amorphous multicomponent oxide with In, Ga and Zn cations in a mole ratio of 1:3:6, O atom (bonded to 1 In, 1 Ga and 2 Zn at 1.86 to 2.18 Å), quenched structure 7, no defects | r2SCAN with semicore states (remark: such values missed their lab check; a learned potential made the glass) | ¹⁷O quadrupolar coupling constant C_Q: 2.69 MHz
amorphous InGaZnO4, O atom (bonded to 1 Ga and 2 Zn; 3.14 Å from the defect) at an O vacancy with one H 2.2 Å away (charge -1; as H on metal; the missing O was bonded to 1 Ga and 2 Zn; the metals nearest to the vacant site are Zn at 1.6 Å, Ga at 1.7 Å, Zn at 1.7 Å, Zn at 2.7 Å and Zn at 3.3 Å) | r2SCAN (remark: such values missed their lab check; a learned potential made the glass; it may ionize in a larger cell; metals trap two of the electrons, and in HSE06 such forms are almost never as stable as charge +1) | ¹⁷O quadrupolar coupling constant C_Q: 4.10 MHz | asymmetry ηQ of the quadrupole coupling tensor: 0.72
amorphous multicomponent oxide with In, Ga and Zn cations in a mole ratio of 2:3:1, O atom (bonded to 1 In and 2 Ga; to 2 In and 2 Ga without the defect; 2.54 Å from the defect) at an O vacancy with one H 2.9 Å away (charge -1; as H on metal; the missing O was bonded to 1 In and 2 Ga; the metals nearest to the vacant site are Ga at 1.4 Å, Ga at 1.6 Å, In at 2.2 Å, Ga at 2.8 Å and Ga at 3.5 Å) | HSE06 on r2SCAN geometries (remark: such values missed their lab check; a learned potential made the glass; metals trap two of the electrons, and in HSE06 such forms are almost never as stable as charge +1) | ¹⁷O quadrupolar coupling constant C_Q: 5.47 MHz
amorphous multicomponent oxide with In, Ga and Zn cations in a mole ratio of 5:1:3, O atom (bonded to 4 In at 2.12 to 2.28 Å), quenched structure 6, no defects | LAK on r2SCAN geometries (remark: such values missed their lab check; a learned potential made the glass) | ¹⁷O quadrupolar coupling constant C_Q: 1.92 MHz
a-In-Zn-O (cation ratio In:Zn = 1:1), O atom (bonded to 3 In; to 4 In without the defect; 2.16 Å from the defect) at an O vacancy holding one H (charge +1; as H on metal; the missing O was bonded to 3 In; nearest metals In at 1.9 Å, In at 2.3 Å, In at 2.6 Å, Zn at 3.3 Å and Zn at 3.3 Å) | HSE06 on r2SCAN geometries (remark: such values missed their lab check; a learned potential made the glass; includes a lasting rearrangement of the glass) | ¹⁷O quadrupolar coupling constant C_Q: 6.43 MHz
amorphous Ga2O3, O atom (bonded to 3 Ga; 2.49 Å from the defect) at an O vacancy holding one H (charge +1; as H on metal; the missing O was bonded to 3 Ga; nearest metals Ga at 1.8 Å, Ga at 2.1 Å, Ga at 2.4 Å, Ga at 3.2 Å and Ga at 3.5 Å) | HSE06 on r2SCAN geometries (remark: such values missed their lab check; a learned potential made the glass) | ¹⁷O quadrupolar coupling constant C_Q: 6.68 MHz
a-In-Zn-O (cation ratio In:Zn = 1:5), O atom (bonded to 3 In and 1 Zn; to 2 In and 1 Zn without the defect; 2.93 Å from the defect) at interstitial H (charge -1; as a hydroxyl; nearest metals Zn at 2.4 Å, Zn at 2.4 Å, In at 2.6 Å, Zn at 2.7 Å and In at 2.9 Å) | r2SCAN (remark: such values missed their lab check; a learned potential made the glass; it may ionize in a larger cell; metals trap two of the electrons, and in HSE06 such forms are almost never as stable as charge +1) | ¹⁷O quadrupolar coupling constant C_Q: 2.89 MHz | asymmetry ηQ of the quadrupole coupling tensor: 0.36
a-In-Zn-O (cation ratio In:Zn = 2:1), O atom (bonded to 3 In and 1 Zn; 3.81 Å from the defect) at interstitial H (charge +1; as a hydroxyl; nearest metals Zn at 2.4 Å, In at 2.6 Å, In at 2.8 Å, In at 2.8 Å and In at 3.4 Å) | HSE06 on r2SCAN geometries (remark: such values missed their lab check; a learned potential made the glass; includes a lasting rearrangement of the glass) | ¹⁷O quadrupolar coupling constant C_Q: 1.77 MHz
a-In-Ga-O (cation ratio In:Ga = 1:1), O atom (bonded to 3 In and 1 Ga; 3.49 Å from the defect) at interstitial H (charge -1; as a hydroxyl; nearest metals Ga at 2.3 Å, Ga at 2.6 Å, In at 2.6 Å, Ga at 2.6 Å and In at 2.7 Å) | LAK on r2SCAN geometries (remark: such values missed their lab check; a learned potential made the glass; metals trap two of the electrons, and in HSE06 such forms are almost never as stable as charge +1; includes a lasting rearrangement of the glass) | ¹⁷O quadrupolar coupling constant C_Q: 1.86 MHz
a-Ga-Zn-O (cation ratio Ga:Zn = 5:1), O atom (bonded to 3 Ga; 1.57 Å from the defect) at interstitial H (charge +1; as a hydroxyl; nearest metals Ga at 2.5 Å, Ga at 2.6 Å, Ga at 2.6 Å, Ga at 2.7 Å and Ga at 3.3 Å) | HSE06 on r2SCAN geometries (remark: such values missed their lab check; a learned potential made the glass; includes a lasting rearrangement of the glass) | ¹⁷O quadrupolar coupling constant C_Q: -3.16 MHz
a-In-Zn-O (cation ratio In:Zn = 1:3), O atom (bonded to 1 In and 2 Zn; 2.73 Å from the defect) at interstitial H (charge -1; as H on metal; nearest metals Zn at 1.6 Å, Zn at 1.7 Å, Zn at 2.7 Å, In at 2.9 Å and Zn at 3.2 Å) | r2SCAN (remark: such values missed their lab check; a learned potential made the glass; usually not the lowest form at this charge; includes a lasting rearrangement of the glass) | ¹⁷O quadrupolar coupling constant C_Q: -3.33 MHz | asymmetry ηQ of the quadrupole coupling tensor: 0.77
amorphous multicomponent oxide with In, Ga and Zn cations in a mole ratio of 3:2:1, O atom (bonded to 2 In and 2 Zn at 1.98 to 2.35 Å), quenched structure 3, no defects | LAK on r2SCAN geometries (remark: such values missed their lab check; a learned potential made the glass) | ¹⁷O quadrupolar coupling constant C_Q: -2.34 MHz
amorphous Ga-Zn oxide (Ga:Zn = 2:1), O atom (bonded to 3 Ga; to 4 Ga without the defect; 3.73 Å from the defect) at interstitial H (charge +1; as a hydroxyl; nearest metals Ga at 2.3 Å, Zn at 2.6 Å, Zn at 2.6 Å, Ga at 3.0 Å and Zn at 3.3 Å) | r2SCAN (remark: such values missed their lab check; a learned potential made the glass) | ¹⁷O quadrupolar coupling constant C_Q: 5.06 MHz | asymmetry ηQ of the quadrupole coupling tensor: 0.36
amorphous multicomponent oxide with In, Ga and Zn cations in a mole ratio of 2:1:3, O atom (bonded to 1 In, 1 Ga and 2 Zn; 3.58 Å from the defect) at an O vacancy holding one H (charge -1; as H on metal; the missing O was bonded to 2 In and 2 Zn; nearest metals Zn at 1.5 Å, In at 1.7 Å, Zn at 2.1 Å, In at 2.5 Å and In at 3.5 Å) | r2SCAN (remark: such values missed their lab check; a learned potential made the glass; it may ionize in a larger cell; metals trap two of the electrons, and in HSE06 such forms are almost never as stable as charge +1) | ¹⁷O quadrupolar coupling constant C_Q: 2.73 MHz | asymmetry ηQ of the quadrupole coupling tensor: 0.41
amorphous multicomponent oxide with In, Ga and Zn cations in a mole ratio of 1:2:1, O atom (bonded to 2 Ga and 1 Zn at 1.83 to 2.01 Å), quenched structure 8, no defects | r2SCAN with semicore states (remark: such values missed their lab check; a learned potential made the glass) | ¹⁷O quadrupolar coupling constant C_Q: 5.56 MHz
a-In-Zn-O (cation ratio In:Zn = 1:2), O atom (bonded to 2 In and 2 Zn; 3.66 Å from the defect) at an O vacancy with one H 2.9 Å away (charge -1; as H on metal; the missing O was bonded to 1 In and 3 Zn; the metals nearest to the vacant site are Zn at 1.5 Å, Zn at 1.6 Å, Zn at 1.9 Å, In at 2.7 Å and In at 2.9 Å) | LAK on r2SCAN geometries (remark: such values missed their lab check; a learned potential made the glass; metals trap two of the electrons, and in HSE06 such forms are almost never as stable as charge +1) | ¹⁷O quadrupolar coupling constant C_Q: 2.42 MHz
amorphous multicomponent oxide with In, Ga and Zn cations in a mole ratio of 1:4:1, O atom (bonded to 1 In, 1 Ga and 2 Zn; 3.80 Å from the defect) at an O vacancy (charge 0; the missing O was bonded to 3 Ga; nearest metals Ga at 2.2 Å, Ga at 2.3 Å, Ga at 2.3 Å, Zn at 2.8 Å and Ga at 3.1 Å) | HSE06 on r2SCAN geometries (remark: such values missed their lab check; a learned potential made the glass; includes a lasting rearrangement of the glass) | ¹⁷O quadrupolar coupling constant C_Q: -3.29 MHz
amorphous In2O3, O atom (bonded to 3 In; 3.01 Å from the defect) at an O vacancy holding one H (charge -1; as H on metal; the missing O was bonded to 3 In; nearest metals In at 1.7 Å, In at 1.9 Å, In at 2.2 Å, In at 3.3 Å and In at 3.7 Å) | r2SCAN (remark: such values missed their lab check; a learned potential made the glass; the structure isn't a minimum in HSE06; it may ionize in a larger cell; metals trap two of the electrons, and in HSE06 such forms are almost never as stable as charge +1) | ¹⁷O quadrupolar coupling constant C_Q: 4.73 MHz | asymmetry ηQ of the quadrupole coupling tensor: 0.48
amorphous multicomponent oxide with In, Ga and Zn cations in a mole ratio of 4:1:1, O atom (bonded to 2 In and 1 Ga; 2.96 Å from the defect) at an O vacancy holding one H (charge +1; as H on metal; the missing O was bonded to 3 In and 1 Zn; nearest metals In at 2.2 Å, In at 2.3 Å, Zn at 2.5 Å, In at 2.6 Å and Ga at 3.3 Å) | LAK on r2SCAN geometries (remark: such values missed their lab check; a learned potential made the glass) | ¹⁷O quadrupolar coupling constant C_Q: 3.53 MHz
amorphous multicomponent oxide with In, Ga and Zn cations in a mole ratio of 5:1:6, O atom (bonded to 1 In and 3 Zn; 3.91 Å from the defect) at an O vacancy (charge 0; the missing O was bonded to 3 In and 1 Zn; nearest metals Zn at 1.6 Å, In at 2.1 Å, In at 2.3 Å, In at 2.8 Å and In at 2.9 Å) | LAK on r2SCAN geometries (remark: such values missed their lab check; a learned potential made the glass) | ¹⁷O quadrupolar coupling constant C_Q: -1.40 MHz
a-In-Ga-O (cation ratio In:Ga = 1:5), O atom (bonded to 2 In and 2 Ga; 3.92 Å from the defect) at interstitial H (charge -1; as H on metal; nearest metals Ga at 1.6 Å, Ga at 1.9 Å, Ga at 2.6 Å, Ga at 2.9 Å and Ga at 3.0 Å) | HSE06 on r2SCAN geometries (remark: such values missed their lab check; a learned potential made the glass; usually not the lowest form at this charge; the sign means little, as η is near 1) | ¹⁷O quadrupolar coupling constant C_Q: 2.70 MHz
amorphous multicomponent oxide with In, Ga and Zn cations in a mole ratio of 2:1:2, O atom (bonded to 3 In; 3.08 Å from the defect) at an O vacancy holding two H (charge +2; as one H on metal and a hydroxyl; the missing O was bonded to 3 In and 1 Zn; nearest metals Zn at 1.9 Å, In at 2.1 Å, In at 2.2 Å, Ga at 3.7 Å and In at 3.8 Å) | r2SCAN (remark: such values missed their lab check; a learned potential made the glass; the sign means little, as η is near 1) | ¹⁷O quadrupolar coupling constant C_Q: -3.59 MHz | asymmetry ηQ of the quadrupole coupling tensor: 0.93
amorphous In-Zn oxide (In:Zn = 5:1), O atom (bonded to 3 In and 1 Zn; 3.08 Å from the defect) at an O vacancy holding two H (charge 0; as two H on metals; the missing O was bonded to 3 In; nearest metals In at 1.8 Å, In at 2.2 Å, In at 2.3 Å, In at 3.1 Å and In at 3.3 Å) | HSE06 on r2SCAN geometries (remark: such values missed their lab check; a learned potential made the glass; includes a lasting rearrangement of the glass) | ¹⁷O quadrupolar coupling constant C_Q: 1.44 MHz
a-Ga-Zn-O (cation ratio Ga:Zn = 1:2), O atom (bonded to 1 Ga and 2 Zn; to 2 Ga and 2 Zn without the defect; 3.68 Å from the defect) at an O vacancy (charge +2; the missing O was bonded to 1 Ga and 2 Zn; nearest metals Zn at 1.8 Å, Ga at 1.9 Å, Zn at 2.2 Å, Ga at 3.1 Å and Zn at 3.4 Å) | r2SCAN (remark: such values missed their lab check; a learned potential made the glass; includes a lasting rearrangement of the glass) | ¹⁷O quadrupolar coupling constant C_Q: -4.92 MHz | asymmetry ηQ of the quadrupole coupling tensor: 0.72
amorphous multicomponent oxide with In, Ga and Zn cations in a mole ratio of 1:3:2, O atom (bonded to 2 Ga and 2 Zn; 2.99 Å from the defect) at an O vacancy with one H 2.1 Å away (charge -1; as H on metal; the missing O was bonded to 1 In, 1 Ga and 1 Zn; the metals nearest to the vacant site are Zn at 1.5 Å, Ga at 1.6 Å, In at 2.4 Å, Ga at 3.1 Å and Zn at 3.3 Å) | LAK on r2SCAN geometries (remark: such values missed their lab check; a learned potential made the glass; the structure isn't a minimum in HSE06; metals trap two of the electrons, and in HSE06 such forms are almost never as stable as charge +1) | ¹⁷O quadrupolar coupling constant C_Q: -1.73 MHz
a-Ga-Zn-O (cation ratio Ga:Zn = 1:1), O atom (bonded to 2 Ga and 1 Zn; 1.47 Å from the defect) at an O vacancy (charge +2; the missing O was bonded to 3 Ga; nearest metals Ga at 1.8 Å, Ga at 2.2 Å, Ga at 2.5 Å, Zn at 2.9 Å and Zn at 3.8 Å) | r2SCAN (remark: such values missed their lab check; a learned potential made the glass; includes a lasting rearrangement of the glass) | ¹⁷O quadrupolar coupling constant C_Q: -5.59 MHz | asymmetry ηQ of the quadrupole coupling tensor: 0.42
a-In-Ga-O (cation ratio In:Ga = 2:1), O atom (bonded to 2 In and 2 Ga; 3.91 Å from the defect) at an O vacancy holding two H (charge +2; as one H on metal and a hydroxyl; the missing O was bonded to 4 In; nearest metals In at 2.1 Å, In at 2.2 Å, In at 2.5 Å, In at 2.6 Å and Ga at 3.6 Å) | r2SCAN (remark: such values missed their lab check; a learned potential made the glass) | ¹⁷O quadrupolar coupling constant C_Q: -2.79 MHz | asymmetry ηQ of the quadrupole coupling tensor: 0.17
a-In-Ga-O (cation ratio In:Ga = 1:2), O atom (bonded to 2 In and 1 Ga; to 2 In and 2 Ga without the defect; 2.24 Å from the defect) at an O vacancy (charge +2; the missing O was bonded to 2 In and 2 Ga; nearest metals Ga at 2.3 Å, In at 2.4 Å, Ga at 2.4 Å, In at 2.4 Å and Ga at 3.3 Å) | r2SCAN (remark: such values missed their lab check; a learned potential made the glass) | ¹⁷O quadrupolar coupling constant C_Q: 4.54 MHz | asymmetry ηQ of the quadrupole coupling tensor: 0.47
a-In-Ga-O (cation ratio In:Ga = 3:1), O atom (bonded to 4 In; 3.47 Å from the defect) at interstitial H (charge -1; as a hydroxyl; nearest metals In at 2.6 Å, In at 2.6 Å, In at 2.9 Å, In at 3.2 Å and In at 3.5 Å) | LAK on r2SCAN geometries (remark: such values missed their lab check; a learned potential made the glass; metals trap two of the electrons, and in HSE06 such forms are almost never as stable as charge +1) | ¹⁷O quadrupolar coupling constant C_Q: -2.10 MHz
amorphous In-Ga-Zn oxide (In:Ga:Zn = 3:1:1), O atom (bonded to 3 In and 1 Ga; 3.11 Å from the defect) at an O vacancy (charge 0; the missing O was bonded to 1 In and 2 Ga; nearest metals In at 1.5 Å, Ga at 1.6 Å, Ga at 2.4 Å, Zn at 2.7 Å and In at 3.4 Å) | LAK on r2SCAN geometries (remark: such values missed their lab check; a learned potential made the glass) | ¹⁷O quadrupolar coupling constant C_Q: 3.47 MHz
amorphous In-Ga-Zn oxide (In:Ga:Zn = 10:1:1), O atom (bonded to 4 In; 3.67 Å from the defect) at interstitial H (charge +1; as a hydroxyl; nearest metals In at 2.6 Å, In at 2.6 Å, Zn at 2.7 Å, In at 2.8 Å and In at 3.3 Å) | HSE06 on r2SCAN geometries (remark: such values missed their lab check; a learned potential made the glass) | ¹⁷O quadrupolar coupling constant C_Q: 1.94 MHz
a-Ga-Zn-O (cation ratio Ga:Zn = 1:5), O atom (bonded to 1 Ga and 3 Zn; to 1 Ga and 2 Zn without the defect; 2.59 Å from the defect) at an O vacancy holding two H (charge +2; as one H on metal and a hydroxyl; the missing O was bonded to 1 Ga and 3 Zn; nearest metals Ga at 1.7 Å, Zn at 2.1 Å, Zn at 2.1 Å, Zn at 2.3 Å and Zn at 3.4 Å) | HSE06 on r2SCAN geometries (remark: such values missed their lab check; a learned potential made the glass) | ¹⁷O quadrupolar coupling constant C_Q: -1.50 MHz